Al(CH3)2F* dissociation to Al(CH3)2* + F* at the (110) surface of molybdenum | RPBE//rev-vdW-DF2 | apparent activation barrier, referenced to the gas-phase reactant: -0.24 eV
the reaction AlH(CH3)2* → AlH(CH3)* + CH3* on Al-terminated θ-CuAl2(001) precovered with 2.2 acac per nm², 1.83 nm² cell, acac: acetylacetonate | optB88-vdW//rev-vdW-DF2 (remark: the same calculation in rev-vdW-DF2 missed its lab check on clean surfaces' barriers; the layer has a lower arrangement that the search missed; the surface itself rearranges; counts from the reactant's rearranged layer) | apparent activation barrier, referenced to the gas-phase reactant: -1.44 eV